DFT results

* PbSi4Ge5 (I-4m2), (001) biaxial strain, ε = +2%: r²SCAN out-of-plane strain ε_⊥ for the (001) orientation -1.490 %
* Fe3MnPtNi (P4mm), (001) biaxial strain, ε = -1.5%: GGA-PBEsol (remark: doubtful) out-of-plane strain ε_⊥ for the (001) orientation 1.390 %
* NiCu4Zn5 (P4/mmm), (001) biaxial strain, ε = +1.6%: GGA-PBE out-of-plane strain ε_⊥ for the (001) orientation -2.815 %
* In2PAs (P-4m2), +2.4% biaxial strain in the (001) plane: GGA-PBEsol out-of-plane strain ε_⊥ for the (001) orientation -2.680 %
* Si5C3Ge2 (I-4m2), (001) biaxial strain, ε = -0.8%: GGA-PBEsol out-of-plane strain ε_⊥ for the (001) orientation 0.710 %
* NbVO5 (Cm), (001) biaxial strain, ε = +1.6%: GGA-PBEsol out-of-plane strain ε_⊥ for the (001) orientation -1.403 %
* Pb4SnSe5 (I4/mmm), -0.8% biaxial strain in the (001) plane: GGA-PBEsol out-of-plane strain ε_⊥ for the (001) orientation 0.128 %
* TiNbCo6 (P4/mmm), (001) biaxial strain, ε = -1.5%: r²SCAN out-of-plane strain ε_⊥ for the (001) orientation 1.501 %
* WTi2 (I4/mmm), (001) biaxial strain, ε = +1.5%: GGA-PBEsol out-of-plane strain ε_⊥ for the (001) orientation -1.958 %
* MoFe2Al (I4/mmm), (001) biaxial strain, ε = +0.75%: GGA-PBEsol out-of-plane strain ε_⊥ for the (001) orientation -0.567 %
* Sn5Cu3O8 (P4mm), (001) biaxial strain, ε = -1.5%: rev-vdW-DF2 out-of-plane strain ε_⊥ for the (001) orientation 1.529 %
* ordered Sn0.5Si0.5C (P-4m2), (001) biaxial strain, ε = +2.4%: GGA-PBE out-of-plane strain ε_⊥ for the (001) orientation -1.954 %
* δ′-Ti2N (I4_1/amd), (001) biaxial strain, ε = -0.8%: GGA-PBE out-of-plane strain ε_⊥ for the (001) orientation 0.469 %
* MnFeNi6 (P4/mmm), (001) biaxial strain, ε = -1%: GGA-PBEsol out-of-plane strain ε_⊥ for the (001) orientation 1.090 %
* γ-LiAlO2, (001) biaxial strain, ε = +1.6%: GGA-PBEsol out-of-plane strain ε_⊥ for the (001) orientation -1.252 %
* Co2HfSi2 (I4/mmm), (001) biaxial strain, ε = -1.2%: GGA-PBEsol out-of-plane strain ε_⊥ for the (001) orientation 0.913 %
* AgAuF4 (I4/mcm), (001) biaxial strain, ε = -1%: r²SCAN out-of-plane strain ε_⊥ for the (001) orientation 1.144 %
* NaCuO (I4/mmm), (001) biaxial strain, ε = +2%: GGA-PBEsol out-of-plane strain ε_⊥ for the (001) orientation -1.043 %
* CuBS2 (I-42d), (001) biaxial strain, ε = +1.2%: GGA-PBEsol out-of-plane strain ε_⊥ for the (001) orientation -1.313 %
* rutile TiO2, (001) biaxial strain, ε = -1.5%: GGA-PBEsol out-of-plane strain ε_⊥ for the (001) orientation 1.060 %
* In3GaAl2Sb6 (P-4m2), (001) biaxial strain, ε = -2%: GGA-PBEsol out-of-plane strain ε_⊥ for the (001) orientation 2.102 %
* Na2CaOF2 (P4/mmm), (001) biaxial strain, ε = +0.5%: GGA-PBEsol out-of-plane strain ε_⊥ for the (001) orientation -0.169 %
* Cu6InBi (Pmm2), (001) biaxial strain, ε = +3%: GGA-PBE out-of-plane strain ε_⊥ for the (001) orientation -4.057 %
* Cu2ZnGeTe4 (I-4), (001) biaxial strain, ε = +1.6%: r²SCAN out-of-plane strain ε_⊥ for the (001) orientation -1.769 %